Hf4AuAlN2 in P-6m2 by r²SCAN -> unscreened plasma energy of free electrons 3.60 eV, least unscreened plasma energy over polarisations 1.95 eV, lowest plasmon 15.34 eV, plasmonic quality −ε1/ε2 at 633 nm 0.09, sunlight absorbed by an opaque piece 44 %, daylight through a 10 nm film 26 %
Y4Ni2Ga5 in P2/m by r²SCAN -> unscreened plasma energy of free electrons 4.06 eV, least unscreened plasma energy over polarisations 3.03 eV, lowest plasmon 14.04 eV, plasmonic quality −ε1/ε2 at 633 nm 0.41, sunlight absorbed by an opaque piece 37 %, daylight through a 10 nm film 30 %
Hf3Zr3GeSb2 in P-62m by r²SCAN -> unscreened plasma energy of free electrons 1.81 eV, least unscreened plasma energy over polarisations 1.74 eV, lowest plasmon 17.59 eV, plasmonic quality −ε1/ε2 at 633 nm 0.18, sunlight absorbed by an opaque piece 44 %, daylight through a 10 nm film 26 %
TaCuAu4 in P4/mmm by r²SCAN -> unscreened plasma energy of free electrons 6.20 eV, least unscreened plasma energy over polarisations 4.81 eV, plasmonic quality −ε1/ε2 at 633 nm 0.87, sunlight absorbed by an opaque piece 30 %, daylight through a 10 nm film 34 %, width of hyperbolic range 0.00 eV